First-principles data

Crystal; Space group; Case; Theory; Remark; Result; lab value
CdZn3S2Se2 (010); Cm, #8; 5.9 Å thick; HSE06; -; electron affinity (EA) 3.47 eV; -
MnFe5Pd3Ni3; Cm, #8; neutral Mn(Ni) defect (site 2 of 3), 36-atom supercell; PBEsol; -; "avg. 1NN radial relaxation around the defect (+ outward, − inward) 0.018 Å; largest atomic shift in the host crystal 0.042 Å"; -
Tl2SiSe3; P-1; -; HSE06; -; "calculated largest spacing between adjacent energy levels near the Fermi level 2.240 eV; calculated ε(lowest unoccupied) − ε(highest occupied) 2.240 eV"; Tl2SiSe3 (phase not stated): band gap = 2.1 eV
Ga3Al2As4Sb; Cm; (010) surface, 8.2 Å film; r²SCAN; -; surface energy per unit area 0.70 J/m^2; -
Zn3SSeTe; Imm2, #44; Cl(Se) defect, 1-in-5 replacement; r²SCAN; -; energy of substitution 1.47 eV; -
aragonite CaCO3 (001); -; 15.9 Å thick; r²SCAN+D3(BJ); -; surface energy per unit area 0.87 J/m^2; CaCO3 (R-3c): surface energy = 0.23 J/m² (experimental)
Ca2Pt7GaP3; F222, #22; -; PBEsol; doubtful: it relaxed to a cell whose proportions differ from the given one's by over 8%; DOS within ~0.4 eV of E_F 0.341 states/eV per atom; -
FeCo3Pd2; P3m1; -; EAM (force field); -; atomic volume 12.6 Å³ per atom; -
MnRhAs (11-20); P63mc, #186; 8.1 Å thick; MS1; -; net magnetization 1.29 μB/atom; -
Na3TaS4; I-42m, #121; Ru(Ta) defect, 1-in-5 replacement; r²SCAN+rVV10; doubtful: it includes the strain energy of another functional's geometry; energy of substitution 4.63 eV; -
Ta2W4Mo (010); Cm, #8; 9.0 Å thick; r²SCAN+SOC; doubtful: it includes the strain energy of another functional's geometry; surface energy per unit area 3.28 J/m^2; -
In6AsSb5; Amm2; -; MACE-MPA-0 (machine-learned potential); doubtful: it relaxed to a cell whose proportions differ from the given one's by over 8%; atomic volume 28.9 Å³ per atom; -
LiCrGe2O6; C2/c; (001) surface, 10.2 Å film; PBEsol; -; electron affinity (EA) 5.17 eV; -
ZrRh6Ge4; P-6m2, #187; -; PBEsol; -; "c33 288.9 GPa; c44 94.54 GPa; ν_H 0.335"; -
NpO2F2; R-3m; sheet, 1 layer; HISS; -; electron effective mass m* 6.23 m₀; -
Ba3AlN3; P63/m, #176; neutral V(Ba) defect, 42-atom simulation cell, with respect to the elemental phases; r²SCAN+D4; -; E_form 4.92 eV; -